Calculated properties

At the SCAN level, Tl₂Nb₂O₇ (Ima2) shows a formation energy of -2.14 eV/atom.

According to HSE06, HgGa₂Si₆Se₂ (P3̄m1) has a complexity factor of the electrons in HSE06 of 2.9, an electron mass in HSE06, in the lightest direction of 0.70 mₑ, an electron mass in HSE06, in the heaviest direction of 2.53 mₑ, a least vertical distance from the electrons' band to the next, near its edge, in HSE06 of 0.02 eV, an assured complexity factor of the electrons in HSE06 of 2.9 and an assured density-of-states mass of the electrons in HSE06 of 1.89 mₑ.

According to r2SCAN, ZnBeSiO4 (R3) has a shear modulus of 64 GPa and a Young's modulus of 170 GPa.

At the Boltzmann equation in the hybrid HSE06 level, MgTi₂Ge₂O₉ (C2/c) (temperature: 300) shows a mean lattice thermal conductivity in HSE06 at 300 K of 7.2 W/(m K), a lattice thermal conductivity in its worst direction at 300 K by the Boltzmann equation in HSE06 of 6.14 W/(m K), a ratio of the best direction's lattice thermal conductivity to the worst's at 300 K by the Boltzmann equation in HSE06 of 1.32, a mean width of the phonons, as a share of their frequency, at 300 K by the Boltzmann equation in HSE06 of 2.13 % and a share of the lattice thermal conductivity that is tunnelling between modes at 300 K by the Boltzmann equation in HSE06 of 13.03 %.

According to r2SCAN, orthorhombic Ni₄B₃ has a magnetic moment of 0.00 μB/atom.

At the PBEsol level, Li2MoO4 (Fd-3m) shows a bulk modulus of 70 GPa.

At the r2SCAN level, the (100) facet of CaNd₃Te₄ (I4/mmm) shows a work function of 2.96 eV.

At the HSE06 level, Cs₂Cu₂SiTe₄ (Ibam) shows a calculated band gap of 1.87 eV.

According to r2SCAN, MgS₂ (Pnnm) has a magnetic moment of 0.00 μB/atom.

At the r2SCAN level, beta-Ga shows a density of 6.38 g/cm³, an energy above competing phases of 81 meV/atom, a cohesive energy of 2.76 eV/atom and a states at Fermi level of 0.31 per eV per atom. Experimentally, it has a density of 6.22 g/cm³ (β, 256.85 K, at the melting point). Experimentally, Ga (Cmce) has a cohesive energy of 2.82 eV per atom (heat of atomization).

According to r²SCAN+rVV10, the (101̄0) facet of LiBeP (P6₃mc) has a surface energy of 0.83 J/m2.

At the r²SCAN+rVV10 level, MgBeF4 (Cmcm) (remark: without LO-TO splitting) shows a highest zone-center phonon of 962 cm-1.

According to r²SCAN+rVV10, the (110) facet of Cs₂(NO₃)Cl (Pnma) (remark: perhaps lowered by a distortion) has a surface energy of 0.26 J/m2.

According to r2SCAN, Se3S (P3121) has a density of 3.86 g/cm³, an energy above competing phases of 28 meV/atom and a cohesive energy of 2.61 eV/atom.

At the r2SCAN level, SrMg₂Ga₂N₄ (P4/m) shows a magnetic moment of 0.00 μB/atom.

At the r²SCAN+rVV10 level, the (211) facet of Cs₄GeTe₄ (P4̄3n) shows a surface energy of 0.26 J/m2.

At the HSE06 level, Ga₄Al₂O₉ (P3̄c1) shows a magnetic moment of 0.00 μB/atom.

According to r²SCAN+U, with HSE06's ε∞, Ba₂MnTiO₆ (Fm3̄m) has a highest vibration at Γ, with the longitudinal shift of 706 cm⁻¹ and a largest principal refractive index of 2.52.

At the r²SCAN+U, with HSE06's ε∞ level, CrVO4 (Imma) shows a static dielectric constant of 19.8.

At the a learned potential, Reuss's bound at 300 K, on a structure that the potential relaxed and DFT didn't level, BeGaBO₄ (R3) shows a Reuss bulk modulus at 300 K by a learned potential of 201.7 GPa.

At the r2SCAN level, Pr2FeAlN4 (P21/m) shows a formation energy of -1.16 eV/atom.

According to Meep, on r²SCAN, SrOs3RhB4 (P2) has a wire-grid extinction ratio at 365 nm of 34.9 dB and a wire-grid transmittance at 365 nm of 64 %.

At the HSE06+D3 level, Si3C2S2 (P-4m2) (temperature: 300) shows a lattice thermal conductivity in its best direction at 300 K by the Boltzmann equation in HSE06 of 175.36 W/(m K), a mean lattice thermal conductivity with one isotope of each element at 300 K by the Boltzmann equation in HSE06 of 130.32 W/(m K), a share of the heat-carrying phonons' scattering that is by four-phonon collisions at 300 K by the Boltzmann equation in HSE06 of 5.0 %, a free path beyond which half of the heat is carried at 300 K by the Boltzmann equation in HSE06 of 207.8 nm, a lattice thermal conductivity along a at 300 K by the Boltzmann equation in HSE06 of 175.36 W/(m K) and a lattice thermal conductivity along b at 300 K by the Boltzmann equation in HSE06 of 175.36 W/(m K).

According to r2SCAN, Sb₄SeS₆ (P2) has an electronic permittivity by r2SCAN of 9.18.

According to r²SCAN+rVV10, Cs₂Ge₂Te₅ (C2/c) has a magnetic moment of 0.00 μB/atom.

According to r²SCAN+rVV10, (NH₄)₂K₁₀NaZn₆RhF₂₈ (P1) has an energy above competing phases of 33 meV/atom.

At the r2SCAN level, the (111) facet of Ga₄GeAs₃ (P4̄3m) shows a surface energy of 0.67 J/m2.

According to r²SCAN+rVV10, Ca₂ZrSnN₄ (R3̄m) has a magnetic moment of 0.00 μB/atom.

According to Meep, on r²SCAN, DyYNi₃P₃O (P4/nmm) has a wire-grid extinction ratio at 193 nm of 37.3 dB and a wire-grid transmittance at 193 nm of 26 %.

According to r²SCANh, Cu₂ZnSiTe₂S₂ (C2) has an electronic permittivity of 7.85, a lowest optical vibration at Γ of 69 cm⁻¹ and a highest vibration at Γ, with the longitudinal shift of 494 cm⁻¹.

At the PBEsol level, Sr₃Y₃N₅ (Cm) shows a bulk modulus of 82 GPa.

At the r2SCAN level, CaLa2Cu2ZnSb4 (I-42d) shows a volume of 24.4 Å³/atom.